Calculations on La4Mg5Ge6 (space group Cmc21) with r2SCAN yield a mean atoms-in-molecules (AIM) basin volume for La of 24.2 Å^3, a mean atoms-in-molecules (AIM) basin volume for Mg of 7.4 Å^3 and a mean atoms-in-molecules (AIM) basin volume for Ge of 39.3 Å^3. With r2SCAN+rVV10, we obtain for WMoTeSe3 (space group P-6m2) a mean atoms-in-molecules (AIM) basin volume for W of 14.6 Å^3, a mean atoms-in-molecules (AIM) basin volume for Mo of 14.7 Å^3, a mean atoms-in-molecules (AIM) basin volume for Te of 28.0 Å^3 and a mean atoms-in-molecules (AIM) basin volume for Se of 24.6 Å^3. Calculations on monoclinic Cu₃SiSeS₃ (space group Cm) with r2SCAN yield a mean atoms-in-molecules (AIM) basin volume for Cu of 13.5 Å^3, a mean atoms-in-molecules (AIM) basin volume for Si of 6.9 Å^3, a mean atoms-in-molecules (AIM) basin volume for Se of 26.8 Å^3 and a mean atoms-in-molecules (AIM) basin volume for S of 23.6 Å^3. Calculations on orthorhombic Ti₄GaN₂ (space group Cmcm) with r2SCAN yield a mean atoms-in-molecules (AIM) basin volume for Ti of 10.2 Å^3, a mean atoms-in-molecules (AIM) basin volume for Ga of 21.8 Å^3 and a mean atoms-in-molecules (AIM) basin volume for N of 11.9 Å^3. With r2SCAN+U, we obtain for monoclinic Na₇Co₂O₆ (space group Cc) a mean atoms-in-molecules (AIM) basin volume for Na of 9.0 Å^3, a mean atoms-in-molecules (AIM) basin volume for Co of 15.8 Å^3 and a mean atoms-in-molecules (AIM) basin volume for O of 19.6 Å^3. With r2SCAN, we obtain for orthorhombic Rh₅Pt₄Zn (space group Pmmm) a mean atoms-in-molecules (AIM) basin volume for Rh of 13.9 Å^3, a mean atoms-in-molecules (AIM) basin volume for Pt of 15.7 Å^3 and a mean atoms-in-molecules (AIM) basin volume for Zn of 10.6 Å^3. With r2SCAN+rVV10, we obtain for monoclinic Ca₄SnSe₅ (space group C2/m) a mean atoms-in-molecules (AIM) basin volume for Ca of 13.9 Å^3, a mean atoms-in-molecules (AIM) basin volume for Sn of 23.3 Å^3 and a mean atoms-in-molecules (AIM) basin volume for Se of 36.6 Å^3. With r2SCAN+rVV10, we obtain for triclinic C₁₃H₁₃N₅O (space group P1̄) a mean atoms-in-molecules (AIM) basin volume for C of 8.7 Å^3, a mean atoms-in-molecules (AIM) basin volume for H of 5.6 Å^3, a mean atoms-in-molecules (AIM) basin volume for O of 13.6 Å^3 and a mean atoms-in-molecules (AIM) basin volume for N of 15.2 Å^3. With r2SCAN, we obtain for tetragonal Y₂RuAl (space group P4/mmm) a mean atoms-in-molecules (AIM) basin volume for Y of 15.8 Å^3, a mean atoms-in-molecules (AIM) basin volume for Ru of 27.4 Å^3 and a mean atoms-in-molecules (AIM) basin volume for Al of 27.7 Å^3. With r2SCAN+rVV10, we obtain for monoclinic K₃Bi₂NpS₆ (space group C2/m) a mean atoms-in-molecules (AIM) basin volume for K of 20.9 Å^3, a mean atoms-in-molecules (AIM) basin volume for Bi of 22.3 Å^3, a mean atoms-in-molecules (AIM) basin volume for Np of 21.4 Å^3 and a mean atoms-in-molecules (AIM) basin volume for S of 32.4 Å^3. With r2SCAN, we obtain for NbNiB2 (space group Pnma) a mean atoms-in-molecules (AIM) basin volume for Nb of 11.9 Å^3, a mean atoms-in-molecules (AIM) basin volume for Ni of 10.3 Å^3 and a mean atoms-in-molecules (AIM) basin volume for B of 8.1 Å^3. With r2SCAN, we obtain for YRhGa (space group Pnma) a mean atoms-in-molecules (AIM) basin volume for Y of 15.5 Å^3, a mean atoms-in-molecules (AIM) basin volume for Rh of 23.6 Å^3 and a mean atoms-in-molecules (AIM) basin volume for Ga of 17.7 Å^3.